Compound & System & Method & Result \\
\hline
transition state of the gas-phase ligand exchange Ir(acac)(CO)2 + SiH2Cl2 → IrH(CO)2 + SiHCl2OC(CH3)(CHC(CH3)(O)) & singlet path; acac: acetylacetonate & ωB97X-D3(BJ) & Ir-O distance (breaking bond) 2.07 Å; Ir-O Mayer bond order (breaking bond) 0.47; Si-H distance (breaking bond) 1.56 Å; Si-H Mayer bond order (breaking bond) 0.68; Ir-H distance (forming bond) 1.81 Å; Ir-H Mayer bond order (forming bond) 0.30 \\
the gas-phase ligand exchange Ir(acac)(CO)2 + BH3 → IrH(CO)2 + BH2OC(CH3)(CHC(CH3)(O)) & acac: acetylacetonate & ωB97X-D3(BJ) & Ir-O distance (reacting bond in the first reactant) 2.04 Å; Ir-O Mayer bond order (reacting bond in the first reactant) 0.94; Hirshfeld charge on the Ir in the first reactant 0.09 e; B-H distance (reacting bond in the second reactant) 1.20 Å; B-H Mayer bond order (reacting bond in the second reactant) 0.98; Hirshfeld charge on the B in the second reactant 0.18 e \\
the gas-phase ligand exchange Ir(acac)(CO)2 + Al(C2H5)3 → Ir(C2H5)(CO)2 + Al(C2H5)2(acac) & acac: acetylacetonate & ωB97X-D3(BJ) & Ir-O distance (reacting bond in the first reactant) 2.04 Å; Ir-O Mayer bond order (reacting bond in the first reactant) 0.94; Hirshfeld charge on the Ir in the first reactant 0.09 e; Al-C distance (reacting bond in the second reactant) 1.96 Å; Al-C Mayer bond order (reacting bond in the second reactant) 1.03; Hirshfeld charge on the Al in the second reactant 0.57 e \\
gaseous Ir(acac)(CO)2⁻ & doublet, anion of: (acetylacetonato)dicarbonyliridium & ωB97X-D3(BJ) & Ir-O distance (center to ligand) 2.019 Å; Ir-C distance (center to ligand) 1.835 Å; C-Ir-C angle 91 degrees; smallest C-Ir-O angle 89 degrees; largest C-Ir-O angle 180 degrees; O-Ir-O angle 90 degrees \\
gaseous IrOI2 & name: diiodooxoiridium & ωB97X-D3(BJ) & Ir-O distance 1.662 Å; Ir-I distance (center to ligand) 2.485 Å; I-Ir-I angle 119 degrees; I-Ir-O angle 121 degrees \\
gaseous IrO2F2⁻ & singlet, anion of: difluorodioxoiridium & ωB97X-D3(BJ) & Ir-O distance (center to ligand) 1.692 Å; Ir-F distance (center to ligand) 1.969 Å; F-Ir-F angle 180 degrees; F-Ir-O angle 90 degrees; O-Ir-O angle 179 degrees \\
gaseous Ir(hfac)(cod) & cod: 1,5-cyclooctadiene, hfac: hexafluoroacetylacetonato & PBE0-D3(BJ) & Ir-O distance (centre to ligand) 2.050 Å; shortest Ir-C distance (centre to ligand) 2.086 Å; longest Ir-C distance (centre to ligand) 2.098 Å; intrinsic atomic orbital charge on the central Ir 0.71 e; Bader charge on the central Ir 0.75 e \\